Q: What does r2SCAN+rVV10 shifted to the HSE06 gap give for UCe<sub>3</sub>Rb<sub>4</sub>S<sub>8</sub> (R-3m, rhombohedral)?
A: The calculated onset above band gap is 0.03 eV, the onset of direct absorption at 10 per μm is 4.05 eV, the direct absorption at 589 nm is 2.6 per μm and the efficiency of an ideal solar cell 0.5 μm thick by direct absorption is 29.0 %.

Q: What does r2SCAN+rVV10 shifted to the HSE06 gap give for KMgAlSb2 (C2/m)?
A: The calculated onset above band gap is 0.12 eV, the onset of direct absorption at 10 per μm is 2.29 eV, the direct absorption at 589 nm is 6.5 per μm and the efficiency of an ideal solar cell 0.5 μm thick by direct absorption is 28.2 %.

Task: estimate the r2SCAN+rVV10 shifted to the HSE06 gap result for Ga$_2$ZrI$_6$ (No. 148).
Answer: calculated onset above band gap 0.05 eV, onset of direct absorption at 10 per μm 1.84 eV and efficiency of an ideal solar cell 0.5 μm thick by direct absorption 27.5 %

Q: What does r2SCAN+U+rVV10 shifted to the HSE06 gap give for CsCuCo2Cl8 (R-3)?
A: The calculated onset above band gap is 0.23 eV, the onset of direct absorption at 10 per μm is 1.14 eV, the direct absorption at 589 nm is 13 per μm and the efficiency of an ideal solar cell 0.5 μm thick by direct absorption is 23.7 %.

Task: estimate the r2SCAN+U shifted to the HSE06 gap result for Fe6O7F5 (C2).
Answer: calculated onset above band gap 0.37 eV, onset of direct absorption at 10 per μm 2.18 eV, direct absorption at 589 nm 0.00 per μm and efficiency of an ideal solar cell 0.5 μm thick by direct absorption 15.3 %

Q: What does r2SCAN shifted to the HSE06 gap give for K$_3$YPu$_2$O$_9$ (No. 164)?
A: The calculated onset above band gap is 0.46 eV, the onset of direct absorption at 10 per μm is 2.89 eV, the direct absorption at 589 nm is 0.00 per μm and the efficiency of an ideal solar cell 0.5 μm thick by direct absorption is 5.1 %.

Task: estimate the r2SCAN+rVV10 shifted to the HSE06 gap result for C16H14N4O2 (P-1).
Answer: calculated onset above band gap 0.02 eV, onset of direct absorption at 10 per μm 2.21 eV, direct absorption at 589 nm 0.00 per μm and efficiency of an ideal solar cell 0.5 μm thick by direct absorption 11.4 %

Q: What does r2SCAN+U shifted to the HSE06 gap give for Co$_3$Cr(PO$_4$)$_4$ (No. 6)?
A: The calculated onset above band gap is 0.08 eV, the onset of direct absorption at 10 per μm is 2.76 eV, the direct absorption at 589 nm is 0.00 per μm and the efficiency of an ideal solar cell 0.5 μm thick by direct absorption is 12.6 %.

Q: What does r2SCAN shifted to the HSE06 gap with spin–orbit coupling give for 12R-lead diiodide?
A: The calculated onset above band gap is 0.05 eV, the onset of direct absorption at 10 per μm is 2.67 eV, the direct absorption at 589 nm is 0.86 per μm and the efficiency of an ideal solar cell 0.5 μm thick by direct absorption is 19.5 %.

Task: estimate the r2SCAN shifted to the HSE06 gap result for SrLa$_7$Cu$_3$ZnO$_{16}$ (No. 1).
Answer: calculated onset above band gap 0.28 eV, onset of direct absorption at 10 per μm 0.79 eV, direct absorption at 589 nm 14 per μm and efficiency of an ideal solar cell 0.5 μm thick by direct absorption 9.6 %

Task: estimate the r2SCAN shifted to the HSE06 gap result for LiBaGaN2 (C2/m).
Answer: calculated onset above band gap 0.13 eV, onset of direct absorption at 10 per μm 3.42 eV, direct absorption at 589 nm 2.1 per μm and efficiency of an ideal solar cell 0.5 μm thick by direct absorption 22.4 %

Q: What does r2SCAN+rVV10 shifted to the HSE06 gap give for CsReBr$_4$ (No. 61)?
A: The calculated onset above band gap is 0.04 eV, the onset of direct absorption at 10 per μm is 2.61 eV, the direct absorption at 589 nm is 0.00 per μm and the efficiency of an ideal solar cell 0.5 μm thick by direct absorption is 7.8 %.

Task: estimate the r2SCAN+rVV10 shifted to the HSE06 gap result for Tl$_3$BiPu$_2$Se$_6$ (No. 12).
Answer: calculated onset above band gap 0.11 eV, onset of direct absorption at 10 per μm 2.56 eV, direct absorption at 589 nm 3.1 per μm and efficiency of an ideal solar cell 0.5 μm thick by direct absorption 27.4 %

Q: What does r2SCAN+U shifted to the HSE06 gap give for Fe3TiO6 (P1)?
A: The calculated onset above band gap is 0.11 eV, the onset of direct absorption at 10 per μm is 1.58 eV, the direct absorption at 589 nm is 2.2 per μm and the efficiency of an ideal solar cell 0.5 μm thick by direct absorption is 26.8 %.

Task: estimate the r2SCAN+rVV10 shifted to the HSE06 gap result for BiSbCl (No. 12).
Answer: calculated onset above band gap 0.28 eV, onset of direct absorption at 10 per μm 1.52 eV, direct absorption at 589 nm 28 per μm and efficiency of an ideal solar cell 0.5 μm thick by direct absorption 20.9 %

Q: What does r2SCAN+rVV10 shifted to the HSE06 gap give for RbIn$_2$PaBr$_8$ (No. 10)?
A: The calculated onset above band gap is 0.28 eV, the onset of direct absorption at 10 per μm is 2.02 eV, the direct absorption at 589 nm is 11 per μm and the efficiency of an ideal solar cell 0.5 μm thick by direct absorption is 21.1 %.